SrCaFeGeO<sub>6</sub> in F-43m, no. 216, lattice parameters set to SrCaFeSnO<sub>6</sub> values
functional: r²SCAN
electronic DOS in a window of about ±0.2 eV centered on the Fermi energy: 0.310 states/eV per atom
spin polarisation of the electronic states near the Fermi level: 25.72 %
maximum atom-resolved spin moment: 3.601 Bohr magnetons

Mg<sub>7</sub>Sn in Fm-3m, no. 225, (001) biaxial strain, ε = +3%
functional: HSE
electronic DOS in a window of about ±0.2 eV centered on the Fermi energy: 0.329 states/eV per atom

Pt<sub>2</sub>SnSi in P2<sub>1</sub>/m, no. 11, lattice parameters set to Pt<sub>2</sub>GaSi values
functional: r²SCAN-L
electronic DOS in a window of about ±0.2 eV centered on the Fermi energy: 0.281 states/eV per atom

Zr<sub>4</sub>CrS<sub>4</sub> in I4/m, no. 87
functional: optPBE-vdW
electronic DOS in a window of about ±0.2 eV centered on the Fermi energy: 0.438 states/eV per atom

Pb2Ti2O5 in P4/mmm
functional: HSE12s
electronic DOS in a window of about ±0.2 eV centered on the Fermi energy: 0.196 states/eV per atom
polycrystalline shear modulus in the Voigt-Reuss-Hill approximation: 48.85 GPa
Hill Young's modulus E<sub>H</sub>: 127.2 GPa
C11: 309.2 GPa
C12: 154.6 GPa
C13: 56.69 GPa

Heusler MnCo<sub>2</sub>Sn, (111) biaxial strain, ε = +0.5%
functional: HSEsol
electronic DOS in a window of about ±0.2 eV centered on the Fermi energy: 0.553 states/eV per atom
spin polarisation of the electronic states near the Fermi level: -48.20 %
maximum atom-resolved spin moment: 3.788 Bohr magnetons
lab value: unstrained MnCo2Sn (L2_1, Fm-3m): ordered moment 4 μB (for Mn)

Al2Zr2Se3S3 in Pm, on the lattice of Sc2Zr2Se3S3
functional: GGA-PBEsol
electronic DOS in a window of about ±0.2 eV centered on the Fermi energy: 0.394 states/eV per atom
polycrystalline shear modulus in the Voigt-Reuss-Hill approximation: 27.62 GPa
Hill Young's modulus E<sub>H</sub>: 61.20 GPa
Poisson's ratio ν<sub>H</sub> in the Hill approximation: 0.108
polycrystalline P-wave velocity: 3.834 km s⁻¹
S-wave velocity of the polycrystalline material: 2.542 km s⁻¹

Sr<sub>2</sub>AuGa in Amm2, no. 38
functional: r²SCAN
electronic DOS in a window of about ±0.2 eV centered on the Fermi energy: 0.768 states/eV per atom
average Fermi velocity: 4.083 10⁵ m/s
polycrystalline shear modulus in the Voigt-Reuss-Hill approximation: 12.19 GPa
Hill Young's modulus E<sub>H</sub>: 32.80 GPa
Poisson's ratio ν<sub>H</sub> in the Hill approximation: 0.345
polycrystalline P-wave velocity: 2.933 km s⁻¹